Computed values

- alpha-lithium gallium oxide (#166), F_O defect, 1 in 14: r2SCAN meta-GGA cell parameter a 2.950 Å, c-axis lattice parameter 14.55 Å, avg. dopant–NN distance (6 neighbors) 2.174 Å, relative change in volume per atom 3.666 %
- D019 WCo3 (#194), Mo_W defect, 1 in 6: DFT (PBE) cell spin magnetic moment 5.507 μB, maximum local spin moment 0.381 μB
- Sc2In2AlN5 (#44), (010) slab, 4.6 Å film: DFT (PBE) calculated minimum direct band gap 0.883 eV
- Zn (Cmcm): DFT (PBEsol) cell parameter a 2.598 Å, cell parameter along the b axis 4.519 Å, c-axis lattice parameter 4.846 Å, D_calc 7.631 g/cc, average nearest-neighbour interatomic distance 2.598 Å, average nearest-neighbor distance around Zn (CN = 12) 2.728 Å [measured: Zn (distorted hcp, P63/mmc): density = 7.14 g/cm³ (298 K)]